{"formula": "skutterudite Ge3Ir2S3", "xc": "r²SCAN+rVV10", "static relative permittivity": 17}
{"formula": "Cu2GaBSe4", "sg": "I-4, #82", "xc": "a thermal average over PBEsol's bands (fitted to HSE06's)", "n-type conductivity effective mass from HSE06 bands [mₑ]": 0.170}
{"formula": "Ba5Ag2Bi", "sg": "I4/mcm, #140", "case": "gap: HSE06, wavelength: 365, period: 100, width: 30, height: 150", "xc": "Meep, on r²SCAN", "polarization extinction ratio (PER) of the wire grid at 365 nm [dB]": 17.2, "transmission of the wire grid at 365 nm [%]": 62}
{"formula": "MoGeSi", "sg": "P4/nmm, #129", "xc": "r²SCAN, for the best-conducting or the mean polarisation", "remark": "above a zero of ε1 at 0.53 eV that is too damped to count", "lowest plasmon excitation energy (polarization-averaged or polarized along the best-conducting direction) [eV]": 20.86}
{"formula": "ordered Sr0.5Ca1.5Si", "sg": "P2_1/m, #11", "xc": "Meep, on r²SCAN with the gap of HSE06", "polarization extinction ratio (PER) of the wire grid at 193 nm [dB]": 10.5, "transmission of the wire grid at 193 nm [%]": 23}
{"formula": "Li2Cr2(PO4)3", "sg": "P-1", "xc": "r²SCAN+rVV10", "incompressibility [GPa]": 97}
{"formula": "alpha-MnAs", "sg": "P6_3/mmc, #194", "case": "double counting: following, bands: r2scan, kelvin: 600, wavelength: 5000", "experiment": "MnAs (P63/mmc): band gap 0 eV (metallic, no gap)", "xc": "r²SCAN+DMFT at 600 K with no U on the anions", "paramagnetic gap from the DMFT optics calculation [eV]": 0.0, "5000 nm optical reflectivity within DMFT [%]": 81, "DMFT absorption coefficient at 5000 nm [per μm]": 23.8, "optical spectral weight ratio SW_DMFT/SW_band (0.5 eV cutoff) [%]": 69, "fraction of incident solar energy absorbed by the flat metal surface in DMFT [%]": 45, "visible light transmittance of a 10 nm metal film (DMFT) [%]": 29}
{"formula": "SrMgSn", "sg": "Pnma", "case": "(100) surface", "xc": "DFT-r2SCAN", "specific surface energy [J/m^2]": 0.7}
{"formula": "GdPd2O4", "sg": "I4_1/a, #88", "xc": "DFT-r2SCAN", "formation energy per atom [eV/atom]": -1.8}
{"formula": "Pd3B", "sg": "C2/m, #12", "case": "(11-1) face", "xc": "DFT-r2SCAN", "specific surface energy [J/m^2]": 1.5}
{"formula": "HoMgSn", "sg": "I4/mmm, #139", "xc": "DFT-r2SCAN", "ω_p,mid/ω_p,max (principal values)": 1, "total solar absorptance of a smooth, flat surface [%]": 50, "luminous transmittance in daylight (10 nm film) [%]": 27, "−ε_1/ε_2 at 633 nm": 0.00, "reflectance at 633 nm [%]": 44, "absolute reflectance anisotropy between polarizations at 633 nm [points]": 6}
{"formula": "CaBi2Te4", "sg": "R-3m, #166", "xc": "vdW-DF-cx", "cell volume per atom [Å³ per atom]": 33}
{"formula": "Nd2Co2In", "sg": "P4/mbm", "case": "(201) surface", "xc": "DFT-r2SCAN", "specific surface energy [J/m^2]": 1.1}
{"formula": "Hf6NiBi2", "sg": "P-62m, #189", "case": "(11-20) face, without spin polarization", "xc": "DFT-r2SCAN", "specific surface energy [J/m^2]": 1.5}
{"formula": "Zr3MoN6", "sg": "Cmc21", "xc": "G0W0@r²SCAN (with r²SCAN's spin-orbit coupling added)", "calculated lowest direct G₀W₀ quasiparticle gap including SOC [eV]": 2.68, "calculated difference between the direct and fundamental band gaps (G0W0+SOC) [eV]": 0.27}
{"formula": "LiGeBO4", "sg": "I-4, #82", "xc": "DFT-HSE06", "highest principal lattice thermal conductivity at 300 K from the Peierls–Boltzmann equation with the HSE06 hybrid functional [W/m-K]": 20.36}
{"formula": "calcite-type VBO3", "xc": "DFT-r2SCAN", "remark": "without scattering by spins", "lattice thermal conductivity along the a axis at 300 K from the Boltzmann transport equation with r2SCAN [W/m-K]": 31.22, "phonon thermal conductivity along b at 300 K from r²SCAN Boltzmann transport calculations [W/m-K]": 31.22, "lattice thermal conductivity along the c axis at 300 K (BTE, r2SCAN) [W/m-K]": 30.21, "r2SCAN-BTE orientationally averaged lattice thermal conductivity at 300 K in the isotopically pure limit [W/m-K]": 31.13, "lattice thermal conductivity along the most conductive direction at 300 K (BTE, r2SCAN) [W/m-K]": 31.22}
{"formula": "NbMoB", "sg": "Cmcm, #63", "xc": "phonons alone in r²SCAN, at 300 K", "r2SCAN electron mean free path at 300 K, including any spin-orbit correction [nm]": 10.0, "electron-phonon resistivity ρ_e-ph at T = 300 K [uOhm cm]": 15.80}
{"formula": "Na2BaGeO4", "sg": "I-42m", "xc": "DFT-HSE06", "cell volume per atom [Å³ per atom]": 15}
{"formula": "Ca3MoO6", "sg": "Cmc2_1, #36", "xc": "DFT-r2SCAN", "cell volume per atom [Å³ per atom]": 16}
{"formula": "Cd4OS3", "sg": "P-43m, #215", "case": "temperature: 300, mass of: Cd, mass: 65.4", "xc": "Boltzmann equation in the hybrid HSE06, with Cd's mass set to 65.4", "relative coherence contribution to the lattice thermal conductivity at 300 K (BTE, HSE06, mass of one element modified) [%]": 1.76, "four-phonon scattering fraction for heat-carrying phonons at 300 K (BTE, HSE06, one element's mass changed) [%]": 25.6, "MFP above which phonons carry half of the heat at 300 K (HSE06 Boltzmann transport, mass of one element altered) [nm]": 109.3, "HSE06 phonon BTE thermal conductivity in the a direction at 300 K with a modified mass for one atomic species [W/m-K]": 9.44, "HSE06 phonon thermal conductivity in the b direction at 300 K from Boltzmann transport theory with one element's mass artificially altered [W/m-K]": 9.44, "κ_ph parallel to c at 300 K from the Peierls–Boltzmann equation at the HSE06 level, with one element assigned a different mass [W/m-K]": 9.44}
{"formula": "CuPt-ordered Ga0.5Al0.5As", "xc": "HSEsol", "net spin moment [Bohr magnetons per atom]": 0.0}
{"formula": "Ba2CaO3", "sg": "P-3m1, #164", "xc": "DFT-r2SCAN", "cell volume per atom [Å³ per atom]": 19}
{"formula": "Dy2MnPdO6", "sg": "P2_1/c, #14", "xc": "r²SCANh", "remark": "4f moments left out", "net spin moment [Bohr magnetons per atom]": 0.0}
{"formula": "Mn2Pd4AlSn", "sg": "R-3m, #166", "xc": "DFT-r2SCAN", "density ρ [g/cm3]": 9.16, "signed distance to the hull of all other phases (positive above) [meV atom⁻¹]": 9, "E_coh [eV/atom]": 4.34, "density of states at the Fermi level [per eV per atom]": 0.33}
{"formula": "Na3Sn2", "sg": "R-3m, #166", "xc": "DFT-r2SCAN", "incompressibility [GPa]": 23}
{"formula": "Dion–Jacobson RbCa2Nb3O10", "xc": "DFT-r2SCAN", "net spin moment [Bohr magnetons per atom]": 0.0}
{"formula": "La5B4N9", "sg": "Pbcm, #57", "xc": "DFT-r2SCAN", "formation energy per atom [eV/atom]": -1.6}
{"formula": "HfVO4", "sg": "P2/c, #13", "case": "temperature: 300, grain: 20", "xc": "Boltzmann equation in r²SCAN+U", "average phonon linewidth-to-frequency ratio at 300 K from the Boltzmann transport equation with r2SCAN+U [%]": 1.94, "κ_C/(κ_P + κ_C) at T = 300 K (r2SCAN+U phonon BTE) [%]": 5.24}
{"formula": "Hf2TaMn3", "sg": "P6_3/mmc, #194", "xc": "DFT-r2SCAN", "modulus of rigidity [GPa]": 72, "Young's modulus [GPa]": 176}
{"formula": "Ti2Sn3O10", "sg": "Cmm2, #35", "case": "(010) face", "xc": "DFT-r2SCAN", "specific surface energy [J/m^2]": 0.9}
{"formula": "Hg2Mn3O8", "sg": "C2/m, #12", "xc": "r²SCAN+U", "MFP above which phonons contribute half of κ_L at 300 K from the Boltzmann transport equation with r²SCAN+U [nm]": 23.8, "four-phonon contribution to the total scattering rate of heat-carrying phonons at 300 K (BTE, r2SCAN+U) [%]": 8.0}